DFT results

Formula; Symmetry; System; Method; Remark; Result
non-crystalline SiO2 with 4.1 surface OH per nm²; -; "reaction O-H* + O-Hf(NEt2)3* → (O)2Hf(NEt2)2* + HNEt2 (later ligand exchange; following O-H* + Hf(NEt2)4 → O-Hf(NEt2)3* + HNEt2; the grafted Hf is bonded to one O of the surface), cell cross-section 1.45 nm² parallel to the surface"; HSE06-D3(BJ)//r²SCAN+rVV10; "not checked against measurements; one patch of a glass that a learned potential made"; reaction energy (to the separated products, at the best site found) -0.17 eV
amorphous In-Ga-Zn-O (In:Ga:Zn = 4:1:1); -; "Ga atom (with a share of the trapped electrons; neighbours O at 1.94, 1.95, 1.97 and 2.19 Å; nearest metal In at 2.81 Å; 1.69 Å from the defect) at an O vacancy holding one H (charge -1; as H on metal; the missing O was bonded to 3 In and 1 Zn; nearest metals Ga at 1.7 Å, In at 1.7 Å, In at 2.5 Å, In at 2.9 Å and Zn at 3.2 Å)"; LAK on r²SCAN geometries; "such values missed their lab check; a learned potential made the glass; metals trap two of the electrons, and in HSE06 such forms are almost never as stable as charge +1; the sign means little, as η is near 1"; "quadrupole coupling C_Q of ⁷¹Ga -9.7 MHz; field-gradient asymmetry η 0.97"
model native oxide of Cu: Cu2O(100), bridging OH coverage 5.6 per nm²; -; "bis(ethylcyclopentadienyl)ruthenium adsorbed on a full inhibitor layer of butylphosphonic acid (bound by BuPO3H2 + OH* → PC4H10O3* + H2O; 5.6 per nm²), less one molecule per cell,, cell footprint 1.43 nm²"; transition-state theory on optB88-vdW//r²SCAN+rVV10; "not checked against measurements; the reference layer relaxed to a lower form; with estimated vibrations"; "Arrhenius activation energy of molecular desorption (250 °C) 0.87 eV; log10 of the rate constant of molecular desorption in s⁻¹ (150 °C) 7.9; log10 of the rate constant of molecular desorption in s⁻¹ (250 °C) 9.9; log10 of the rate constant of molecular desorption in s⁻¹ (350 °C) 11.2"
amorphous In-Ga-Zn-O (In:Ga:Zn = 5:1:6); -; "O atom (bonded to 2 In and 2 Zn; 2.40 Å from the defect) at an O vacancy holding two H (charge 0; as two H on metals; the missing O was bonded to 1 In, 1 Ga and 1 Zn; nearest metals Zn at 1.9 Å, Ga at 1.9 Å, In at 2.3 Å, Zn at 3.4 Å and Zn at 3.5 Å)"; r2SCAN; "such values missed their lab check; a learned potential made the glass"; "quadrupole coupling C_Q of ¹⁷O 3.95 MHz; field-gradient asymmetry η 0.19"
initially bare Ru(0001), after adsorbing 11.9 Cl per nm²; -; removal of one surface atom as RuCl(g), 0.76 nm² cell; rev-vdW-DF2//r²SCAN+rVV10; "not checked against measurements; an upper bound"; removal energy (at the easiest site found, with any ligands taken from the surface) 7.26 eV
amorphous In-Ga-Zn-O (In:Ga:Zn = 1:1:4); -; "In atom (bonded to 4 O; 3.40 Å from the defect) at an O vacancy holding one H (charge +1; as H on metal; the missing O was bonded to 4 Zn; nearest metals Zn at 1.9 Å, Zn at 2.1 Å, Zn at 2.4 Å, Zn at 2.8 Å and Zn at 2.9 Å)"; r2SCAN; "not checked against measurements; a learned potential made the glass; without the cell's charged background, about 0.2 eV higher per unit of positive charge; with the core hole its sign may differ"; "initial-state In 1s binding-energy shift (relative to its element's mean in the defect-free film) -0.12 eV; initial-state In 1s binding-energy shift (relative to the same atom without the defect) -0.09 eV"
gas-phase reaction Nb(NtBu)(OH)3 → Nb(NtBu)(OH)2 + OH; -; -; a collision-limit estimate on ωB97M(2)//PBE0-D3(BJ); not checked against measurements; "log10 of an upper bound on the high-pressure rate constant in s⁻¹ (200 °C) -35.0; log10 of an upper bound on the high-pressure rate constant in s⁻¹ (300 °C) -25.6; log10 of an upper bound on the high-pressure rate constant in s⁻¹ (400 °C) -19.0"
SiC; P63mc; 4H polytype, in shear on (0001) along [2-1-10], other stresses relaxed; r2SCAN; -; "strain energy (at 1.4% shear strain) 1.1 meV/atom; strain energy (at 3.5% shear strain) 6.8 meV/atom; strain energy (at 7% shear strain) 27.0 meV/atom; strain energy (at 10.5% shear strain) 60.2 meV/atom; strain energy (at 14% shear strain) 105.2 meV/atom; strain energy (at 17.5% shear strain) 160.8 meV/atom"